formula  space group  system  method  result
MnO₃V  R-3  -  DFT-PBE  largest atomic moment 3.71 μB; magnetisation 0.23 T; size of the spin polarisation at Fermi level 100 %; lead of parallel spins over the best other order -39 meV per magnetic atom
GdRbSe₃Zn  Cmcm  -  r²SCAN+rVV10  volume 28.4 Å³ per atom
Co3As2O6  I-43m  gap: HSE06, wavelength: 589, thickness: 500  r²SCAN+U with independent particles and HSE06's gap, at 589 nm  refractive index at 589 nm, if that lies below the direct gap 1.93; birefringence at 589 nm, if that lies below the direct gap 0.003
BNbNi  Cmcm  -  DFT-r2SCAN  net moment 0.00 μB per atom
CuSbTi  Cmcm  -  DFT-r2SCAN  largest atomic moment 0.78 μB; magnetisation 0.00 T; size of the spin polarisation at Fermi level 0.0 %; lead of parallel spins over the best other order -11 meV per magnetic atom
Cs2ZrF6  P-3m1  -  diffusion Monte Carlo on cohesion (with LDA's fixed nodes, against r²SCAN)  correction by diffusion Monte Carlo to the cohesive energy 0.12 eV per atom
CoVO4  I41md  -  r²SCAN+U+rVV10  density 5.26 g/cm³; energy above competing phases 59 meV/atom
B₄LaRu  Cmmm  -  DFT-r2SCAN  volume 11.2 Å³ per atom
Ag₃MnO₄  P-43n  -  r²SCAN+U  net moment 0.00 μB per atom
HMn₃O₆  Pmn2₁  -  r²SCAN+U  energy of formation -1.75 eV per atom
BaLiNbO₄  P4/nmm  -  DFT-r2SCAN  density 5.34 g/cm³; energy above competing phases 99 meV/atom; cohesive energy 5.96 eV/atom
Co₂H₁₂Mg₃Mn₂  Pm  -  DFT-r2SCAN  density 3.43 g/cm³; energy above competing phases 162 meV/atom; cohesive energy 2.65 eV/atom; states at Fermi level 0.16 per eV per atom
F₂MnMoO₄  P1  -  r²SCAN+U  largest atomic moment 2.46 μB; magnetisation 0.00 T; lead of parallel spins over the best other order -7 meV per magnetic atom
Ru₂ScSi  Fm-3m  -  DFT-r2SCAN  net moment 0.00 μB per atom
CaZnNH  P3m1  -  DFT-HSE06  computed least direct gap 2.98 eV
Sr4NiTaO8  Cmcm  -  r²SCAN+U  density 6.18 g/cm³; energy above competing phases -13 meV/atom